Calculated properties

formula & symmetry & case & functional & remark & result \\
\hline
V$_{6}$O$_{5}$F$_{19}$ & P1, no. 1 & - & r2SCAN+U+rVV10 & - & energy above hull (E$_{hull}$) 25 meV/atom \\
BaSrGe & Pnma, no. 62 & n-type conduction & r2SCAN+SOC & The undoped crystal's own electrons and holes change the coefficient by 10 μV/K or more up to 10¹⁸ per cm³ at 300 K, up to 10¹⁹ at 600 K and up to 10¹⁹ at 900 K, and the second set's often at heavier doping and lower temperature too. Those values hang on the gap, and on giving electrons and holes the same relaxation time. r2SCAN usually makes a gap too narrow. HSE06 gives these bands a gap of 0.36 eV & peak τ-scaled power factor σS²/τ at 600 K 7.7 ×10¹⁰ W/(m K² s); peak τ-scaled power factor σS²/τ at 900 K 15 ×10¹⁰ W/(m K² s) \\
Ba2ZrTiS6 & R-3m & holes & r2SCAN+SOC & The undoped crystal's own electrons and holes change the coefficient by 10 μV/K or more up to 10¹⁸ per cm³ at 300 K, up to 10¹⁹ at 600 K and up to 10²⁰ at 900 K, and the second set's often at heavier doping and lower temperature too. Those values, of which some even have their sign reversed, hang on the gap, and on giving electrons and holes the same relaxation time. r2SCAN usually makes a gap too narrow. HSE06 gives these bands a gap of 0.64 eV & Seebeck coefficient S at T = 900 K and doping concentration 1e+19 cm⁻³ -7 μV/K \\
BaAl(BO$_{3}$)F$_{2}$ & P$\bar{6}$2c, no. 190 & substitutional vanadium impurity at the Al site & r2SCAN with HSE06 band edges & - & (2+/1+) double donor level above the valence band 1.97 eV; (2+/1+) double donor level below the conduction band 6.34 eV; (1+/0) donor level above the valence band 3.52 eV; donor ionization energy (1+/0) 4.79 eV; acceptor ionization energy (0/1−) 5.80 eV; (0/1−) acceptor level below the conduction band 2.50 eV \\
Li$_{3}$RhH$_{4}$ & Cmcm, no. 63 & - & r2SCAN shifted to the HSE06 gap & - & real refractive index (589 nm) 1.74 \\
Fm-3m PbS(110) on Fddd InOF(101) & - & - & r2SCAN+rVV10 with HSE06 band edges & this method missed its lab check & E$_{c}$(PbS) - E$_{c}$(InOF) -0.13 eV \\
melt-quenched amorphous Fe$_{69}$B$_{18}$Nb$_{7}$Ge$_{6}$ & - & - & r²SCAN & a learned potential made the glass; the density missed its lab check & Young's modulus (Y) 146.179 GPa; mean coordination by solid-angle shells 12.025; mean bond length by solid-angle shells 2.513 Å \\
Ba$_{3}$Te$_{2}$S & P$\bar{3}$m1, no. 164 & positive charge carriers (holes) & HSE06+SOC & - & maximum PF/τ at room temperature with a Seebeck coefficient of at least 100 μV/K in magnitude 2.9 ×10¹⁰ W/(m K² s) \\
Ge5Te4Se & I4/mmm & electrons & r2SCAN+SOC & The undoped crystal's own electrons and holes change the coefficient by 10 μV/K or more up to 10¹⁹ per cm³ at 300 K, up to 10²⁰ at 600 K and up to 10²⁰ at 900 K, and the second set's often at heavier doping and lower temperature too. Those values, of which some even have their sign reversed, hang on the gap, and on giving electrons and holes the same relaxation time. r2SCAN usually makes a gap too narrow. HSE06 gives these bands a gap of 0.25 eV & peak τ-scaled power factor σS²/τ at 600 K 120 ×10¹⁰ W/(m K² s); peak τ-scaled power factor σS²/τ at 900 K 220 ×10¹⁰ W/(m K² s) \\
Cd₂Os(CN)₆ (cadmium hexacyanoosmate(II)) & P3̄1m & T = 300 K & r²SCAN & - & four-phonon percentage of the total scattering rate of heat-carrying phonons 15; tunnelling contribution as a percentage of thermal conductivity 8 \\
Pb2(BO3)F & P63/m & at 300 K & r²SCAN & - & four-phonon percentage of the total scattering rate of heat-carrying phonons 17; tunnelling contribution as a percentage of thermal conductivity 33 \\
V3Rh2Ir & Ima2 & - & r²SCAN & - & iridium electric field gradient (V$_{zz}$) 4.05 ×10²¹ V/m²; η of the EFG at Ir 0.17; abs(C$_{Q}$) for Ir 80.0 MHz; frequency of the uppermost Ir NQR line 40.2 MHz \\